{"formula": "triclinic Ag6Al2O9Si2", "sg": "P-1, no. 2", "xc": "DFT (r2SCAN)", "mean atomic volume [A^3/atom]": 14.3}